DFT results

compound  space group  system  measured  functional  remark  result
rock-salt zinc oxide  -  Sb replacing Zn, 1 in 27  -  PET-OMAD-S (machine-learned potential)  -  substitution energy 2.64 eV
monoclinic Se₄SnTa  P2/m  2D form, 1 layer  -  DFT-LDA  -  cleavage energy 0.35 J/m2
orthorhombic Mo₃S₈W  Pmm2  neutral W-on-Mo antisite defect (site 1 of 3), 24-atom cell  -  optB88-vdW  -  theoretical largest gap near E_F 0.785 eV; theoretical energy separation between the highest filled and lowest empty states 0.785 eV
hexagonal SSeTi₂(112̄0) surface  P6̄m2  6.6 Å film  -  r2SCAN meta-GGA  -  WF 4.02 eV
orthorhombic AsPRu  Pmn2₁  -  -  r2SCAN meta-GGA  -  reciprocal of the direction-averaged inverse hole effective mass 0.902 m_0
Zn2SiO4  I-42d  Sb substituting for Si, 1 in 4  -  DFT-LDA  doubtful: it includes the strain energy of another functional's geometry  substitution energy 6.79 eV
monoclinic GeSiTi(001) surface  C2/c  6.5 Å film  -  PET-OMAD-S (machine-learned potential)  -  surface energy per unit area 1.83 J/m2
trigonal AuCu₃Sn₄(101̄0) surface  P3̄m1  10.8 Å film  -  r2SCAN meta-GGA  -  WF 4.47 eV
rhombohedral PtTe(101̄1) surface  R3̄m  6.8 Å film  -  DFT (PBE)  -  WF 4.25 eV
cubic YP (yttrium phosphide)  Fm3̄m  (001) face, 16.8 Å film  -  DFT-LDA  -  surface energy per unit area 0.93 J/m2
Mg3Au  -  (0001) film, about 8 Å thick, with Sc for the outermost Mg  -  DFT-LDA  -  WF 2.68 eV
monoclinic Sb₃ScSe₂Te₄  Cm  neutral Te-on-Sb antisite defect (site 2 of 3), 30-atom cell  -  DFT-LDA  -  theoretical largest gap near E_F 0.341 eV; theoretical energy separation between the highest filled and lowest empty states 0.000 eV
Hf3ZrAl4N8  P-3m1  -  -  DFT (PBE)  -  formation energy from the elements -1.16 eV/atom
Ga2PAs  R3m  neutral P vacancy (site 1 of 2), 32-atom cell, from the pure elements  -  DFT (PBEsol)  doubtful: it includes the strain energy of another functional's geometry  defect formation energy 2.76 eV
monoclinic Bi₂S₅Sb₆SeTe₆  Pm  -  -  HSE06@PBE  -  theoretical E_g 0.86 eV
monoclinic SSeSn  Cm  2D form, 2 layers  -  PBE+D3  doubtful  ionization potential 6.04 eV
K4I3Cl  Pm-3m  -  -  PBE+D3(BJ)  -  cell volume per atom 40.7 Å³/atom
trigonal MgO₄Zn₃  P3m1  Fe replacing Zn (site 1 of 3), 1 in 12  -  DFT (PBE)  -  substitution energy 1.29 eV
trigonal CGePbSn(112̄0) surface  P3m1  6.1 Å film  -  DFT (PBEsol)  -  WF 4.04 eV
tetragonal Bi₃Ga₄Sb  I4mm  -  -  DFT (PBE)  -  cell volume per atom 27.2 Å³/atom
monoclinic Co₂Ge₄NiPd  Pm  -  -  DFT (PBEsol)  -  electronic DOS in a window of about ±0.4 eV centered on the Fermi energy 0.424 states/eV per atom
monoclinic As₅Ga₂In₄P  Cm  -  -  r2SCAN meta-GGA  -  volumetric mass density 5.348 g/cm^3; mean NN distance 2.498 Å; cell length a 7.260 Å; length of lattice vector b 12.57 Å; unit-cell edge length c 7.260 Å; lattice angle β of the conventional cell 109.8 degrees
monoclinic Bi₂Sb₄Te₉  C2/m  2D form, 1 layer  -  PET-OMat-S+D3(BJ) (machine-learned potential)  -  cleavage energy 0.39 J/m2
trigonal BaO₉Pb₂TiZr₂  P3m1  -  -  r2SCAN meta-GGA  doubtful: it includes the strain energy of another functional's geometry  formation energy from the elements -2.98 eV/atom
trigonal PtSb₂ (platinum diantimonide)  P3̄m1  (101̄0) face, 3.5 Å film  -  DFT (PBE)  -  electronic DOS in a window of about ±0.2 eV centered on the Fermi energy 1.015 states/eV per atom
monoclinic Ge₄N₈SiSn  Pm  -  -  DFT (PBEsol)  -  cell volume per atom 12.6 Å³/atom
InGaPSb  R3m  neutral P-on-Sb antisite, 28-atom cell  -  DFT (PBE)  -  electronic DOS in a window of about ±0.4 eV centered on the Fermi energy 0.137 states/eV per atom
GeSi5  Cmc21  neutral Si vacancy (site 2 of 5), 36-atom cell  -  r2SCAN meta-GGA  doubtful: the moment doesn't fit the electron count, so bands are partly filled on this k-mesh  total spin magnetic moment of the cell 1.558 Bohr magnetons; largest atomic spin magnetic moment 0.229 Bohr magnetons
orthorhombic Al₂Ga₃Sb₅  Imm2  -  Al0.4Ga0.6Sb (alloy, F-43m): band gap 1.16 eV (300 K, cast ingot, p-type 8.6e17 to 2.8e18 cm-3, optical)  DFT (PBE)  -  theoretical smallest direct gap 0.602 eV
TiN (titanium nitride)  -  (110) face, 4.5 Å film  -  DFT (PBE)  -  surface energy per unit area 2.81 J/m2
tetragonal GeMg₄Si  P4/mmm  neutral Mg-on-Si antisite defect, 24-atom cell  -  DFT (PBE)  -  theoretical energy separation between the highest filled and lowest empty states 0.000 eV
monoclinic Pt₂SSe₃  Cm  2D form, 2 layers  -  r²SCAN+D3(BJ)  doubtful  ionization potential 5.69 eV